The (10-10) facet of Sc3RhGa3Si2 (space group P-62m, No. 189) (11.3 Å thick film) was studied in HSE12 (remark: doubtful: it includes the strain energy of another functional's geometry), where its specific surface energy equals 1.45 J/m².